Relaxed structures from a DFT study of these cases:
- interstitial C in Ni3Si (Pm-3m)
- off-center C on Si's site in Ni3Si (Pm-3m)
- interstitial C next to a vacancy of Ni in Ni3Si (Pm-3m)

They can include metastable forms and reference structures, such as a clean host or a free molecule. Learned potentials proposed many of the starting structures, and made any amorphous part.

A periodic cell (CNi162Si54), relaxed in r2SCAN:
217
Lattice="10.394 0 10.394 0 10.394 10.394 -10.394 0 10.394" pbc="T T T"
Ni -1.74 1.732 3.475
Ni 1.732 1.732 3.533
Ni -5.198 0 5.196
Ni -3.468 1.732 5.199
Ni -0.01 1.732 5.205
Ni -5.195 1.732 6.926
Ni -1.734 1.732 6.933
Ni 1.732 1.732 6.928
Ni 5.199 1.732 6.933
Si -3.465 3.466 6.929
Si -0.001 3.466 6.94
Si 3.466 3.466 6.94
Ni -1.734 5.199 6.932
Ni 1.732 5.199 6.933
Si -0.001 6.929 6.929
Ni -1.731 0 8.663
Ni 1.732 0.001 8.663
Ni 5.196 0 8.663
Ni -6.919 1.732 8.654
Ni -3.461 1.732 8.66
Ni 0.001 1.732 8.663
Ni 3.464 1.732 8.663
Ni 6.926 1.732 8.66
Ni -1.731 3.465 8.663
Ni 1.732 3.464 8.663
Ni 5.196 3.465 8.663
Ni -3.462 5.199 8.66
Ni 0 5.196 8.663
Ni 3.465 5.196 8.663
Ni -1.734 6.926 8.66
Ni 1.732 6.926 8.66
Si 0.001 0.001 10.395
Si 3.463 0.001 10.395
Ni -5.19 1.732 10.384
Ni -1.731 1.732 10.395
Ni 1.732 1.732 10.395
Ni 5.196 1.732 10.395
Si -3.454 3.466 10.393
Si 0.001 3.463 10.395
Si 3.463 3.463 10.395
Si 6.919 3.466 10.393
Ni -1.731 5.196 10.394
Ni 1.732 5.196 10.395
Ni 5.196 5.196 10.394
Si -3.465 6.929 10.393
Si -0.001 6.919 10.393
Si 3.466 6.919 10.393
Ni -1.731 0.001 12.126
Ni 1.732 0.001 12.126
Ni 5.196 0.001 12.126
C -8.662 1.732 12.126
Ni -6.861 1.732 12.126
Ni -3.466 1.732 12.126
Ni 0.001 1.732 12.126
Ni 3.464 1.732 12.126
Ni 6.931 1.732 12.126
Ni 10.325 1.732 12.126
Ni -5.19 3.475 12.126
Ni -1.731 3.464 12.126
Ni 1.732 3.464 12.126
Ni 5.196 3.464 12.126
Ni -6.919 5.205 12.126
Ni -3.461 5.199 12.126
Ni 0.001 5.196 12.126
Ni 3.464 5.196 12.126
Ni 6.926 5.199 12.126
Ni -5.195 6.933 12.126
Ni -1.734 6.926 12.126
Ni 1.732 6.931 12.126
Ni 5.199 6.926 12.126
Ni -3.468 8.66 12.126
Ni -0.01 8.654 12.126
Ni 1.732 10.325 12.126
Ni -1.74 10.384 12.126
Si 0.001 0.001 13.857
Si 3.463 0.001 13.857
Ni -5.19 1.732 13.869
Ni -1.731 1.732 13.858
Ni 1.732 1.732 13.858
Ni 5.196 1.732 13.858
Si -6.867 3.527 13.921
Si -3.454 3.466 13.86
Si 0.001 3.463 13.857
Si 3.463 3.463 13.857
Si 6.919 3.466 13.86
Si 10.331 3.527 13.921
Ni -8.662 5.205 13.869
Ni -5.185 5.209 13.863
Ni -1.731 5.196 13.859
Ni 1.732 5.196 13.858
Ni 5.196 5.196 13.859
Ni 8.65 5.209 13.863
Si -3.465 6.929 13.86
Si -0.001 6.919 13.86
Si 3.466 6.919 13.86
Si 6.929 6.929 13.86
Ni -1.744 8.65 13.863
Ni 5.209 8.65 13.863
Ni -5.198 8.663 13.859
Ni 1.732 8.654 13.869
Si -0.063 10.331 13.921
Si 3.527 10.331 13.921
Ni -1.731 0 15.59
Ni 1.732 0.001 15.59
Ni -6.919 1.732 15.599
Ni -3.461 1.732 15.593
Ni 0.001 1.732 15.59
Ni 3.464 1.732 15.59
Ni -8.662 3.475 15.599
Ni -5.185 3.469 15.603
Ni -1.731 3.465 15.59
Ni 1.732 3.464 15.59
Ni 5.196 3.465 15.59
Ni 8.65 3.469 15.603
Ni -6.925 5.209 15.603
Ni -3.462 5.199 15.593
Ni 0 5.196 15.59
Ni 3.465 5.196 15.59
Ni 6.926 5.199 15.593
Ni 10.39 5.209 15.603
Ni -8.662 6.933 15.593
Ni -5.195 6.932 15.593
Ni -1.734 6.926 15.593
Ni 1.732 6.926 15.593
Ni 5.199 6.926 15.593
Ni 8.66 6.932 15.593
Ni -0.004 8.65 15.603
Ni 3.469 8.65 15.603
Ni -6.929 8.663 15.59
Ni -3.468 8.66 15.593
Ni 6.932 8.66 15.593
Ni -1.744 10.39 15.603
Ni 1.732 10.384 15.599
Ni 5.209 10.39 15.603
Ni -1.734 1.732 17.32
Ni 1.732 1.732 17.325
Si -3.465 3.466 17.323
Si -0.001 3.466 17.313
Si 3.466 3.466 17.313
Ni -5.195 5.199 17.326
Ni -1.734 5.199 17.32
Ni 1.732 5.199 17.32
Ni 5.199 5.199 17.32
Si -6.928 6.929 17.323
Si -3.465 6.929 17.323
Si -0.001 6.929 17.323
Si 3.466 6.929 17.323
Si 6.929 6.929 17.323
Ni -8.662 8.66 17.32
Ni -5.195 8.66 17.32
Ni -1.734 8.66 17.326
Ni 1.732 8.66 17.327
Ni 5.199 8.66 17.326
Ni 8.66 8.66 17.32
Si -3.465 10.393 17.323
Si -0.001 10.393 17.334
Si 3.466 10.393 17.334
Si 6.929 10.393 17.323
Ni -0.01 1.732 19.048
Ni -1.744 3.469 19.044
Ni 1.732 3.475 19.048
Ni 5.209 3.469 19.044
Ni -0.004 5.209 19.044
Ni 3.469 5.209 19.044
Ni -6.925 8.65 19.044
Ni 10.39 8.65 19.044
Ni -8.662 10.384 19.048
Ni -5.185 10.39 19.044
Ni 8.65 10.39 19.044
Ni -3.468 5.199 19.054
Ni -5.195 6.926 19.054
Ni -1.734 6.932 19.054
Ni 1.732 6.933 19.054
Ni 5.199 6.932 19.054
Ni -3.462 8.66 19.054
Ni 0 8.663 19.057
Ni 3.465 8.663 19.057
Ni 6.926 8.66 19.054
Ni 1.732 1.732 20.72
Si -0.063 3.527 20.725
Si 3.527 3.527 20.725
Si -6.867 10.331 20.725
Si 10.331 10.331 20.725
Ni -1.74 1.732 20.778
Ni -1.744 5.209 20.784
Ni 1.732 5.205 20.778
Ni 5.209 5.209 20.784
Si -3.465 6.929 20.787
Si -0.001 6.94 20.787
Si 3.466 6.94 20.787
Ni -5.185 8.65 20.784
Ni 8.65 8.65 20.784
Ni -8.662 8.654 20.778
Ni -1.731 8.663 20.788
Ni 1.732 8.663 20.789
Ni 5.196 8.663 20.788
Si -3.454 10.393 20.787
Si 6.919 10.393 20.787
Ni -1.74 3.475 22.52
Ni 1.732 3.533 22.52
Ni -0.01 5.205 22.52
Ni -1.734 6.933 22.52
Ni 1.732 6.928 22.52
Ni -6.919 8.654 22.52
Ni -3.461 8.66 22.52
Ni 0.001 8.663 22.52
Ni 3.464 8.663 22.52
Ni -5.19 10.384 22.52
Si -0.001 6.94 24.254
Si 3.466 6.94 24.254
Ni -1.731 8.663 24.253
Ni 1.732 8.663 24.252
Si -3.454 10.393 24.254
Si 6.919 10.393 24.254
Ni 0 8.663 25.984
Si -0.001 10.393 27.707
Si 3.466 10.393 27.707

A periodic cell (CNi162Si53), relaxed in r2SCAN:
216
Lattice="10.394 0 10.394 0 10.394 10.394 -10.394 0 10.394" pbc="T T T"
Ni 0 1.701 1.734
Si -3.453 0 3.453
Si 3.453 0 3.453
Si 0 3.48 3.48
Ni -5.197 0.001 5.197
Ni -1.731 0 5.187
Ni 1.731 0 5.187
Ni 5.197 0.001 5.197
Ni -3.463 1.73 5.194
Ni 0 1.73 5.194
Ni 3.463 1.73 5.194
Ni -1.733 3.463 5.197
Ni 1.733 3.463 5.197
Ni 0 5.197 5.196
Si -6.941 0 6.941
Si -3.466 0.001 6.928
Si 0 0.002 6.925
Si 3.466 0.001 6.928
Si 6.941 0 6.941
Ni -5.2 1.73 6.931
Ni -1.733 1.729 6.928
Ni 1.733 1.729 6.928
Ni 5.2 1.73 6.931
Si -3.465 3.463 6.929
Si 0 3.463 6.93
Si 3.465 3.463 6.929
Ni -1.731 5.191 6.926
Ni 1.731 5.191 6.926
Si 0 6.928 6.937
Ni 0 8.627 8.649
Ni -5.207 0 8.663
Ni -1.732 0.001 8.662
Ni 1.732 0.001 8.662
Ni 5.207 0 8.663
Ni -3.466 1.729 8.661
Ni 0 1.732 8.661
Ni 3.466 1.729 8.661
Ni -5.197 3.463 8.661
Ni -1.732 3.463 8.662
Ni 1.732 3.463 8.662
Ni 5.197 3.463 8.661
Ni -3.468 5.191 8.663
Ni 0 5.199 8.663
Ni 3.468 5.191 8.663
Si -3.469 0.002 10.394
Si 0 0.003 10.394
Si 3.469 0.002 10.394
Ni -8.66 1.701 10.394
Ni -5.2 1.73 10.394
Ni -1.733 1.732 10.394
Ni 1.733 1.732 10.394
Ni 5.2 1.73 10.394
Ni 8.66 1.701 10.394
Si -6.914 3.48 10.394
Si -3.464 3.463 10.394
Si 0 3.467 10.394
Si 3.464 3.463 10.394
Si 6.914 3.48 10.394
Ni -5.198 5.197 10.394
Ni -1.731 5.199 10.394
Ni 1.731 5.199 10.394
Ni 5.198 5.197 10.394
Si -3.457 6.928 10.394
Si 3.457 6.928 10.394
Si 0 6.965 10.394
Ni -1.745 8.627 10.394
Ni 1.745 8.627 10.394
Ni -5.207 0 12.125
Ni -1.732 0.001 12.126
Ni 1.732 0.001 12.126
Ni 5.207 0 12.125
Ni -6.935 1.74 12.118
Ni -3.466 1.729 12.127
Ni 0 1.732 12.127
Ni 3.466 1.729 12.127
Ni 6.935 1.74 12.118
Ni -5.197 3.463 12.127
Ni -1.732 3.463 12.126
Ni 1.732 3.463 12.126
Ni 5.197 3.463 12.127
Ni -6.931 5.194 12.129
Ni -3.468 5.191 12.125
Ni 0 5.199 12.125
Ni 3.468 5.191 12.125
Ni 6.931 5.194 12.129
Ni -5.2 6.926 12.127
Ni -1.742 6.917 12.136
Ni 1.742 6.917 12.136
Ni 5.2 6.926 12.127
Ni -3.467 8.649 12.131
Ni 0 8.627 12.139
Ni 3.467 8.649 12.131
Ni -1.741 10.365 12.135
Ni 1.741 10.365 12.135
Si 0 10.366 13.842
Si -3.466 0.001 13.861
Si 0 0.002 13.863
Si 3.466 0.001 13.861
Ni -8.67 1.74 13.853
Ni -5.2 1.73 13.857
Ni -1.733 1.729 13.861
Ni 1.733 1.729 13.861
Ni 5.2 1.73 13.857
Ni 8.67 1.74 13.853
Si -6.93 3.461 13.858
Si -3.465 3.463 13.859
Si 0 3.463 13.858
Si 3.465 3.463 13.859
Si 6.93 3.461 13.858
Ni -8.659 5.194 13.857
Ni -5.198 5.194 13.859
Ni -1.731 5.191 13.862
Ni 1.731 5.191 13.862
Ni 5.198 5.194 13.859
Ni 8.659 5.194 13.857
Si -6.926 6.935 13.862
Si -3.467 6.922 13.861
Si 0 6.928 13.851
Si 3.467 6.922 13.861
Si 6.926 6.935 13.862
Ni -1.737 8.649 13.861
Ni 1.737 8.649 13.861
Ni -5.196 8.663 13.86
Ni 5.196 8.663 13.86
Ni -1.731 0 15.602
Ni 1.731 0 15.602
Ni -3.463 1.73 15.594
Ni 0 1.73 15.595
Ni 3.463 1.73 15.594
Ni -5.197 3.461 15.591
Ni -1.733 3.463 15.591
Ni 1.733 3.463 15.591
Ni 5.197 3.461 15.591
Ni -6.929 5.194 15.59
Ni -3.465 5.194 15.592
Ni 0 5.197 15.592
Ni 3.465 5.194 15.592
Ni 6.929 5.194 15.59
Ni -8.661 6.926 15.588
Ni -5.197 6.928 15.591
Ni -1.733 6.926 15.594
Ni 1.733 6.926 15.594
Ni 5.197 6.928 15.591
Ni 8.661 6.926 15.588
Ni -6.928 8.663 15.592
Ni -3.466 8.663 15.59
Ni 0 8.659 15.587
Ni 3.466 8.663 15.59
Ni 6.928 8.663 15.592
Ni -1.724 1.74 17.329
Ni 1.724 1.74 17.329
Si -3.464 3.461 17.324
Si 0 3.48 17.308
Si 3.464 3.461 17.324
Ni -5.196 5.194 17.323
Ni -1.735 5.194 17.325
Ni 1.735 5.194 17.325
Ni 5.196 5.194 17.323
Si -6.927 6.922 17.321
Si -3.468 6.935 17.32
Si 0 6.939 17.317
Si 3.468 6.935 17.32
Si 6.927 6.922 17.321
Ni -8.657 8.649 17.321
Ni 8.657 8.649 17.321
Ni -5.198 8.663 17.322
Ni -1.733 8.669 17.32
Ni 1.733 8.669 17.32
Ni 5.198 8.663 17.322
Ni 0 5.223 19.046
Ni -8.652 6.917 19.046
Ni -1.74 6.939 19.048
Ni 1.74 6.939 19.048
Ni 8.652 6.917 19.046
Ni -8.653 10.365 19.047
Ni 8.653 10.365 19.047
Ni -3.459 1.74 19.064
Ni 0 1.701 19.054
Ni 3.459 1.74 19.064
Ni -1.717 3.469 19.071
Ni 1.717 3.469 19.071
Ni -3.463 5.194 19.053
Ni 3.463 5.194 19.053
Ni -5.194 6.926 19.055
Ni 5.194 6.926 19.055
Ni -6.927 8.649 19.051
Ni 6.927 8.649 19.051
Ni -3.468 8.669 19.055
Ni 0 8.664 19.054
Ni 3.468 8.669 19.055
C 0 1.09 20.788
Si 0 3.59 20.788
Ni -1.742 5.223 20.788
Ni 1.742 5.223 20.788
Si -3.471 6.939 20.788
Si 0 6.947 20.788
Si 3.471 6.939 20.788
Ni -5.201 8.659 20.788
Ni -1.734 8.664 20.788
Ni 1.734 8.664 20.788
Ni 5.201 8.659 20.788
Si -6.946 10.366 20.788
Si 6.946 10.366 20.788
Ni -1.717 3.469 22.505
Ni 1.717 3.469 22.505
Ni 0 5.223 22.53
Ni -1.74 6.939 22.528
Ni 1.74 6.939 22.528
Ni -3.468 8.669 22.521
Ni 0 8.664 22.522
Ni 3.468 8.669 22.521
Si 0 6.939 24.259
Ni -1.733 8.669 24.256
Ni 1.733 8.669 24.256
Ni 0 8.659 25.989
Si 0 10.366 27.734

A periodic cell (CNi162Si53), relaxed in r2SCAN:
216
Lattice="10.394 0 10.394 0 10.394 10.394 -10.394 0 10.394" pbc="T T T"
Si 0 0.028 3.448
Si -3.453 0 3.453
Si 3.453 0 3.453
Ni -5.197 -0.001 5.197
Ni -1.731 0 5.187
Ni 1.731 0 5.187
Ni 5.197 -0.001 5.197
Ni -3.466 1.731 5.196
Ni 0 1.734 5.193
Ni 3.466 1.731 5.196
Ni -1.733 3.468 5.2
Ni 1.733 3.468 5.2
Ni 0 5.197 5.198
Si -6.941 0 6.941
Si -3.466 -0.001 6.928
Si 3.466 -0.001 6.928
Si 6.941 0 6.941
Ni -5.198 1.731 6.928
Ni -1.733 1.725 6.926
Ni 1.733 1.725 6.926
Ni 5.198 1.731 6.928
Si -3.468 3.459 6.926
Si 0 3.455 6.923
Si 3.468 3.459 6.926
Si 0 6.914 6.914
Ni -5.207 0 8.663
Ni -1.732 -0.001 8.662
Ni 1.732 -0.001 8.662
Ni 5.207 0 8.663
Ni -3.468 1.725 8.661
Ni 0 1.73 8.66
Ni 3.468 1.725 8.661
Ni -5.194 3.468 8.661
Ni -1.74 3.455 8.654
Ni 1.74 3.455 8.654
Ni 5.194 3.468 8.661
Ni 0 5.171 8.652
Ni -1.717 6.925 8.677
Ni 1.717 6.925 8.677
Si -6.946 0.028 10.394
Si 6.946 0.028 10.394
Ni -5.201 1.734 10.394
Ni -1.734 1.73 10.394
Ni 1.734 1.73 10.394
Ni 5.201 1.734 10.394
Si 0 3.448 10.394
Si -3.471 3.455 10.394
Si 3.471 3.455 10.394
Ni -5.196 5.197 10.394
Ni -1.742 5.171 10.394
Ni 1.742 5.171 10.394
Ni 5.196 5.197 10.394
Si 0 6.804 10.394
Si -3.48 6.914 10.394
Si 3.48 6.914 10.394
C 0 9.305 10.394
Ni -8.653 0.029 12.135
Ni -5.207 0 12.125
Ni -1.732 -0.001 12.126
Ni 1.732 -0.001 12.126
Ni 5.207 0 12.125
Ni 8.653 0.029 12.135
Ni -6.927 1.745 12.131
Ni -3.468 1.725 12.127
Ni 0 1.73 12.128
Ni 3.468 1.725 12.127
Ni 6.927 1.745 12.131
Ni -8.652 3.477 12.136
Ni -5.194 3.468 12.127
Ni -1.74 3.455 12.134
Ni 1.74 3.455 12.134
Ni 5.194 3.468 12.127
Ni 8.652 3.477 12.136
Ni -3.463 5.2 12.129
Ni 0 5.171 12.136
Ni 3.463 5.2 12.129
Ni -5.197 6.931 12.127
Ni -1.717 6.925 12.111
Ni 1.717 6.925 12.111
Ni 5.197 6.931 12.127
Ni -3.459 8.654 12.118
Ni 0 8.693 12.128
Ni 3.459 8.654 12.118
Si -3.466 -0.001 13.861
Si 3.466 -0.001 13.861
Ni -8.657 1.745 13.861
Ni -5.198 1.731 13.86
Ni -1.733 1.725 13.862
Ni 1.733 1.725 13.862
Ni 5.198 1.731 13.86
Ni 8.657 1.745 13.861
Si -6.927 3.472 13.861
Si -3.468 3.459 13.862
Si 0 3.455 13.865
Si 3.468 3.459 13.862
Si 6.927 3.472 13.861
Ni -5.196 5.2 13.859
Ni -1.735 5.2 13.857
Ni 1.735 5.2 13.857
Ni 5.196 5.2 13.859
Si -6.929 6.932 13.859
Si -3.464 6.933 13.858
Si 0 6.914 13.874
Si 3.464 6.933 13.858
Si 6.929 6.932 13.859
Ni -5.194 8.664 13.857
Ni -1.724 8.654 13.853
Ni 1.724 8.654 13.853
Ni 5.194 8.664 13.857
Ni -1.731 0 15.602
Ni 1.731 0 15.602
Ni -3.466 1.731 15.592
Ni 0 1.734 15.595
Ni 3.466 1.731 15.592
Ni -5.197 3.466 15.591
Ni -1.733 3.468 15.588
Ni 1.733 3.468 15.588
Ni 5.197 3.466 15.591
Ni -6.929 5.2 15.592
Ni -3.465 5.2 15.59
Ni 0 5.197 15.59
Ni 3.465 5.2 15.59
Ni 6.929 5.2 15.592
Ni -8.661 6.931 15.591
Ni -5.197 6.933 15.591
Ni -1.733 6.931 15.591
Ni 1.733 6.931 15.591
Ni 5.197 6.933 15.591
Ni 8.661 6.931 15.591
Ni -6.931 8.664 15.594
Ni -3.463 8.664 15.588
Ni 0 8.664 15.588
Ni 3.463 8.664 15.588
Ni 6.931 8.664 15.594
Si 0 0.028 17.34
Ni -1.737 1.745 17.321
Ni 1.737 1.745 17.321
Si -3.467 3.472 17.321
Si 0 3.466 17.331
Si 3.467 3.472 17.321
Ni -8.659 5.2 17.325
Ni -5.198 5.2 17.323
Ni -1.731 5.203 17.32
Ni 1.731 5.203 17.32
Ni 5.198 5.2 17.323
Ni 8.659 5.2 17.325
Si -6.93 6.933 17.324
Si -3.465 6.932 17.323
Si 0 6.931 17.324
Si 3.465 6.932 17.323
Si 6.93 6.933 17.324
Ni -8.67 8.654 17.329
Ni -5.2 8.664 17.325
Ni -1.733 8.665 17.322
Ni 1.733 8.665 17.322
Ni 5.2 8.664 17.325
Ni 8.67 8.654 17.329
Si 0 10.392 17.319
Ni -1.741 0.029 19.047
Ni 1.741 0.029 19.047
Ni 0 1.767 19.043
Ni -1.742 3.477 19.046
Ni 1.742 3.477 19.046
Ni -3.467 1.745 19.051
Ni 3.467 1.745 19.051
Ni -6.931 5.2 19.053
Ni -3.468 5.203 19.057
Ni 0 5.195 19.057
Ni 3.468 5.203 19.057
Ni 6.931 5.2 19.053
Ni -5.197 6.931 19.055
Ni -1.732 6.931 19.056
Ni 1.732 6.931 19.056
Ni 5.197 6.931 19.055
Ni -6.935 8.654 19.064
Ni -3.466 8.665 19.055
Ni 0 8.662 19.055
Ni 3.466 8.665 19.055
Ni 6.935 8.654 19.064
Ni -1.745 1.767 20.788
Ni 1.745 1.767 20.788
Si 0 3.43 20.788
Si -3.457 3.466 20.788
Si 3.457 3.466 20.788
Ni -1.731 5.195 20.788
Ni 1.731 5.195 20.788
Si -3.464 6.931 20.788
Si 0 6.927 20.788
Si 3.464 6.931 20.788
Ni -8.66 8.693 20.788
Ni -5.201 8.664 20.788
Ni -1.733 8.662 20.788
Ni 1.733 8.662 20.788
Ni 5.201 8.664 20.788
Ni 8.66 8.693 20.788
Si -3.469 10.392 20.788
Si 0 10.392 20.788
Si 3.469 10.392 20.788
Ni 0 1.767 22.533
Ni -3.468 5.203 22.519
Ni 0 5.195 22.519
Ni 3.468 5.203 22.519
Ni -1.732 6.931 22.52
Ni 1.732 6.931 22.52
Ni -3.466 8.665 22.521
Ni 0 8.662 22.521
Ni 3.466 8.665 22.521
Si 0 3.466 24.245
Ni -1.731 5.203 24.256
Ni 1.731 5.203 24.256
Si 0 6.931 24.252
Ni -1.733 8.665 24.255
Ni 1.733 8.665 24.255
Si 0 10.392 24.257
Ni 0 8.664 25.989
Ni 0 8.693 29.448

A periodic cell (CNi162Si53), relaxed in r2SCAN:
216
Lattice="10.394 0 10.394 0 10.394 10.394 -10.394 0 10.394" pbc="T T T"
Ni 1.763 0 1.763
Ni 0.025 1.744 1.775
Ni -1.73 0 1.877
Si 0.02 0 3.449
Si -3.465 0 3.476
Si 3.458 0 3.458
Si 0.004 3.458 3.463
Ni -5.192 0 5.202
Ni -1.729 0 5.166
Ni 1.736 0 5.203
Ni 5.178 0 5.178
Ni -3.463 1.736 5.205
Ni 0.001 1.733 5.195
Ni -1.726 3.479 5.239
Ni 1.727 3.475 5.203
Si 6.841 0 6.841
Si -6.918 0 6.929
Si -3.463 0 6.931
Si -0.002 0 6.926
Si 3.455 0 6.928
Ni -5.189 1.736 6.932
Ni -1.729 1.713 6.93
Ni 1.727 1.739 6.93
Ni 5.19 1.738 6.929
Si -3.461 3.47 6.933
Si -0.001 3.473 6.935
Si 3.454 3.477 6.929
Ni 8.494 0 8.494
Ni -1.751 3.471 8.643
Ni -8.517 0 8.664
Ni -5.229 0 8.665
Ni -1.716 0 8.678
Ni 1.713 0 8.658
Ni 5.214 0 8.658
Ni -3.464 1.713 8.665
Ni 3.458 1.718 8.656
Ni -0.001 1.751 8.663
Ni -5.155 3.479 8.668
Ni 1.746 3.473 8.667
Ni 5.161 3.472 8.656
Ni -0.002 5.188 8.667
Ni -1.66 6.989 8.734
Ni 1.662 6.962 8.659
C 9.789 0 9.789
Si -6.945 0 10.414
Si -3.468 0 10.392
Si -0.001 0 10.393
Si 3.455 0 10.391
Si 6.851 0 10.409
Ni 8.738 1.511 10.414
Ni -8.619 1.744 10.419
Ni -5.199 1.733 10.395
Ni 1.73 1.733 10.393
Ni 5.177 1.74 10.393
Ni -1.731 1.751 10.393
Si 6.932 3.449 10.393
Si -6.931 3.458 10.398
Si -3.459 3.473 10.393
Si -0.001 3.474 10.393
Si 3.457 3.473 10.393
Ni -1.727 5.188 10.392
Ni 1.731 5.219 10.394
Ni 5.2 5.186 10.394
Si 3.463 6.936 10.398
Si 0.021 6.977 10.415
Ni -5.191 0 12.13
Ni -1.736 0 12.107
Ni 1.732 0 12.126
Ni 5.18 0 12.129
Ni -6.913 1.739 12.144
Ni -3.464 1.739 12.121
Ni -0.001 1.733 12.124
Ni 3.459 1.74 12.129
Ni 6.935 1.717 12.104
Ni -8.641 3.468 12.147
Ni -5.191 3.475 12.121
Ni -1.727 3.473 12.14
Ni 1.723 3.472 12.117
Ni 5.204 3.458 12.131
Ni -3.459 5.21 12.123
Ni 0 5.219 12.125
Ni 3.47 5.188 12.126
Ni 6.935 5.184 12.123
Ni -5.19 6.936 12.131
Ni 1.753 6.926 12.147
Ni 5.203 6.919 12.121
Ni -1.735 6.962 12.057
Ni 3.481 8.655 12.144
Ni 0.025 8.65 12.169
Si -3.466 0 13.849
Si -0.003 0 13.849
Si -3.465 3.477 13.848
Ni -1.73 5.238 13.849
Ni 8.664 5.156 13.849
Si 6.929 6.917 13.848
Si 3.463 0 13.857
Ni -8.644 1.739 13.875
Ni -5.191 1.74 13.86
Ni -1.738 1.718 13.852
Ni 1.735 1.74 13.853
Ni 5.203 1.727 13.859
Ni 8.65 1.795 13.874
Si -6.923 3.472 13.866
Si -0.001 3.473 13.851
Si 3.465 3.464 13.859
Si 6.93 3.462 13.859
Ni -5.194 5.2 13.859
Ni 1.732 5.188 13.864
Ni 5.2 5.194 13.859
Si -6.929 6.93 13.859
Si -3.464 6.933 13.859
Si 0.004 6.936 13.857
Si 3.471 6.922 13.866
Ni -1.744 8.599 13.874
Ni -5.191 8.667 13.859
Ni 1.75 8.655 13.875
Ni 5.203 8.654 13.86
Ni -1.736 0 15.608
Ni 1.735 0 15.574
Ni -6.928 1.74 15.597
Ni -3.465 1.738 15.584
Ni -0.001 1.74 15.571
Ni 3.465 1.727 15.597
Ni -5.193 3.47 15.595
Ni -1.738 3.472 15.555
Ni 1.737 3.458 15.598
Ni 5.195 3.463 15.589
Ni -6.929 5.2 15.594
Ni -3.462 5.201 15.594
Ni 0 5.186 15.594
Ni 3.465 5.194 15.594
Ni 6.932 5.193 15.594
Ni -8.657 6.936 15.598
Ni -5.199 6.931 15.589
Ni -1.726 6.915 15.633
Ni 1.727 6.919 15.597
Ni 5.201 6.924 15.595
Ni -6.929 8.667 15.597
Ni -3.463 8.658 15.599
Ni 0.001 8.661 15.589
Ni 3.466 8.654 15.597
Ni 6.929 8.656 15.584
Si 0.015 0 17.245
Ni 1.71 1.717 17.329
Ni -1.723 1.78 17.309
Si -0.002 3.449 17.326
Si -3.465 3.464 17.323
Si 3.465 3.462 17.324
Ni -1.729 5.146 17.34
Ni -8.665 5.21 17.329
Ni -5.195 5.201 17.326
Ni 1.729 5.184 17.329
Ni 5.199 5.193 17.326
Ni 8.666 5.248 17.34
Si -6.929 6.933 17.324
Si -3.461 6.924 17.327
Si -0.001 6.921 17.329
Si 3.454 6.917 17.323
Si 6.929 6.93 17.323
Ni 8.671 8.614 17.309
Ni -5.189 8.658 17.326
Ni -1.729 8.681 17.324
Ni 1.727 8.656 17.324
Ni 5.19 8.656 17.323
Ni 3.48 1.795 19.044
Ni -1.751 6.923 19.037
Ni 5.161 6.922 19.05
Ni -6.914 8.599 19.044
Ni 0.02 1.511 19.132
Ni -3.479 1.78 19.065
Ni -1.66 3.405 19.128
Ni 1.662 3.432 19.053
Ni -3.449 5.146 19.06
Ni -6.939 5.238 19.058
Ni -0.002 5.206 19.061
Ni 3.455 5.156 19.058
Ni 6.945 5.248 19.06
Ni -5.155 6.915 19.062
Ni 1.746 6.921 19.061
Ni -0.001 8.643 19.057
Ni 6.915 8.614 19.065
Ni -3.464 8.681 19.059
Ni 3.458 8.677 19.05
Si 0.021 3.417 20.809
Ni -1.727 5.206 20.786
Ni 1.731 5.175 20.788
Ni 5.2 5.208 20.788
Si -3.459 6.921 20.787
Si -0.001 6.92 20.787
Si 3.457 6.921 20.788
Si 6.932 6.945 20.787
Ni -8.619 8.65 20.813
Ni -1.731 8.643 20.787
Ni -5.199 8.661 20.789
Ni 1.73 8.661 20.787
Ni 5.177 8.654 20.787
Ni 8.738 8.883 20.808
Ni -1.735 3.432 22.451
Ni 0 5.175 22.519
Ni 3.47 5.206 22.52
Ni -1.727 6.921 22.534
Ni 1.723 6.922 22.511
Ni -3.464 8.656 22.515
Ni -0.001 8.661 22.518
Ni 3.459 8.654 22.523
Ni 6.935 8.677 22.498
Si -0.001 6.921 24.245
Ni -1.738 8.677 24.246
Ni 1.735 8.654 24.247
Ni 1.732 5.206 24.258
Ni -1.738 6.922 25.949
Ni 0 5.208 25.988
Ni -0.001 8.654 25.965
Si -0.002 6.945 27.72
Ni 1.71 8.677 27.723
Ni 0.02 8.883 29.526
